[r2SCAN molecular dynamics] Si0.5Ge0.5(100)-(2×1):H surface with one H bonded to each dimer atom, recoil ejection of GeH from the surface, kick 25° from the outward normal at a random open azimuth to the group GeH as a whole, which has 2 Ge-Ge and 1 Ge-Si bonds to the surface and whose Ge lies 1.45 Å below the highest atom, 1.22 nm² cell at 0 K, one trajectory after a recoil of 8.49 eV: greatest force pulling the GeH back = 3.73 eV/Å, rise of the GeH at the greatest force = 1 Å, angle of its flight from the normal (as the GeH comes clear) = 44 degrees, kinetic energy of its lateral motion (as the GeH comes clear) = 0.45 eV, kinetic energy of its rotation and vibration (as the GeH comes clear) = 0.25 eV, kinetic energy of the slab (as the GeH comes clear) = 0.86 eV